Calculated properties

* tetragonal Zn2AgMn (P4/mmm, No. 123): r2SCAN with spin–orbit coupling orbital moments (spins along c, Mn) 0.006 μB, orbital moments (spins along a, Mn) 0.008 μB
* hexagonal HfAg2F6 (P-62m, No. 189), point defect H_i: r2SCAN with HSE06 band edges transition level below conduction band (+1/-1) 1.10 eV
* rhombohedral OsTlF6 (R-3m, No. 166), 189Os Mössbauer spectroscopy: DFT (r2SCAN) quadrupole coupling (Os) -1.62 mm/s, field gradient Vzz (Os) -2.28 ×10²¹ V/m², field gradient's asymmetry (Os) 0.01
* film of Si2N2O (100) (Cmc2_1) on RbAgO (101) (I4/mmm): r2SCAN+rVV10 work of separation 1.58 J/m², interface dipole 1.69 eV
* tetragonal MnMg3Te4 (P-4m2, No. 115): r2SCAN+rVV10 rms displacement at 298 K (Mg, c) 0.152 Å, rms displacement at 298 K (Mg, perpendicular to c) 0.145 Å, rms displacement at 298 K (Mn, c) 0.148 Å, rms displacement at 298 K (Mn, perpendicular to c) 0.143 Å, rms displacement at 298 K (Te, c) 0.141 Å, rms displacement at 298 K (Te, perpendicular to c) 0.133 Å
* rhombohedral Ir2Ni3 (R-3m, No. 166), 193Ir Mössbauer spectroscopy: DFT (r2SCAN) quadrupole splitting (Ir) 0.96 mm/s, field gradient Vzz (Ir) 6.24 ×10²¹ V/m², field gradient's asymmetry (Ir) 0.00
* enargite-type Cu3PSe4, point defect H_i: hybrid DFT (HSE06) transition level above valence band (+1/-1) 0.21 eV, transition level below conduction band (+1/-1) 0.85 eV
* tetragonal Co4ZrAs2 (P4_2/mnm, No. 136): r2SCAN with spin–orbit coupling magnetic anisotropy constant 0.32 MJ/m³, magnetic anisotropy energy 0.046 meV per magnetic atom
* tetragonal Al2Ti2Hf (P4/mbm, No. 127): DFT (r2SCAN) (remark: The state that began with all its spins parallel has lost its moments, and lies 38 meV per spin above this order in r2SCAN, which is far less than parallel spins do in the model. So its spins don't follow the model, and none of these values can be relied on) Curie Weiss temperature -308 K
* orthorhombic MnW3B4 (Pmm2, No. 25): r2SCAN with spin–orbit coupling magnetic anisotropy constant 1.33 MJ/m³, magnetic anisotropy energy 0.66 meV per magnetic atom, magnetic anisotropy field 8.6 T
* tetragonal ordered Sr1.5Ca0.5Zn (P4mm, No. 99): DFT (r2SCAN) plasma frequency 3.14 eV, rms Fermi velocity 5.22 ×10⁵ m/s, resistivity times mean free path 28.8 ×10⁻¹⁶ Ω m², lowest plasma frequency 2.25 eV, highest plasma frequency 3.50 eV, resistivity times mean free path along best axis 23.1 ×10⁻¹⁶ Ω m²
* ErGa2–β-Ga2O3 (010) interface: DFT (r2SCAN) interface energy -0.15 J/m²
* orthorhombic Sr3GeO (Pnma, No. 62), point defect As_Ge, at the allowed chemical potentials that minimize its formation energy: r2SCAN+rVV10 with HSE06 band edges (remark: further charges may be stable) formation energy with Fermi level at valence band top (charge +1) -0.17 eV
* orthorhombic Au2Ag (Immm, No. 71): DFT (r2SCAN) field gradient Vzz (Au) -2.53 ×10²¹ V/m², field gradient's asymmetry (Au) 0.57, quadrupole coupling size (Au) 33.5 MHz, highest NQR line (Au) 17.7 MHz
* a-Ge–Te–Se (8 at.% Ge, 27 at.% Te and 65 at.% Se): r2SCAN with HSE06's shift calculated Tauc gap 1.200 eV
* monoclinic Pu3AuNa4S8 (C2/m, No. 12), 197Au Mössbauer spectroscopy: DFT (r2SCAN) quadrupole splitting (Au) 0.73 mm/s, field gradient Vzz (Au) 6.68 ×10²¹ V/m², field gradient's asymmetry (Au) 0.39
* tetragonal AuAg6Pd2 (P4_2/mnm, No. 136): DFT (r2SCAN) quadrupole coupling size (Au) 95.9 MHz, highest NQR line (Au) 48.0 MHz
* AgGaGeO4 (I-4): DFT (r2SCAN) rms displacement along one axis at 0 K (Ag) 0.050 Å, rms displacement along one axis at 0 K (Ga) 0.040 Å, rms displacement along one axis at 0 K (Ge) 0.039 Å, rms displacement along one axis at 0 K (O) 0.061 Å
* orthorhombic Zn2PtCaGe (Imm2, No. 44): DFT (r2SCAN) field gradient's asymmetry (Ge) 0.42
* orthorhombic IrCr2B2 (Immm, No. 71): r2SCAN with spin–orbit coupling orbital moments (spins along a, Ir) 0.024 μB, orbital moments (spins along b, Cr) 0.015 μB
* tetragonal Pt4PdBa2Ge3 (P-4m2, No. 115): DFT (r2SCAN) quadrupole coupling size (Pd) 4.31 MHz, highest NQR line (Pd) 1.29 MHz
* Y5Ir2In4 (Pbam): DFT (r2SCAN) field gradient Vzz (Ir) 29.9 ×10²¹ V/m², field gradient's asymmetry (Ir) 0.88, quadrupole coupling size (Ir) 590 MHz, highest NQR line (Ir) 331 MHz
* MgO (100) (Fm-3m) on a Pb2ZrTiO6 (110) (I4mm) [perovskite (100)] substrate: r2SCAN+rVV10 with HSE06 band edges (remark: this method missed its lab check) conduction offset (film less substrate) 2.89 eV
* trigonal SrGeTeO6 (P312, No. 149), point defect Sb_Ge, at the allowed chemical potentials that minimize its formation energy: r2SCAN with HSE06 band edges (remark: further charges may be stable) formation energy with Fermi level in mid gap -0.26 eV